DFT results

## TiV3Ni12 (P4/mmm)
r2SCAN results
ΔH_f: -0.27 eV atom⁻¹

## Co₅Ge₂Bi (P6₃/mmc)
r2SCAN+rVV10 results
G-modulus: 30 GPa
E-modulus: 81 GPa

## Sc3Hf2Ni2Cu3Sn5 (C2)
r2SCAN results
ΔH_f: -0.61 eV atom⁻¹

## niobium dioxide (P2₁/c)
r2SCAN results
ΔH_f: -2.74 eV atom⁻¹
measured: NbO2 (I41/a): formation enthalpy -796.6 kJ/mol (298 K)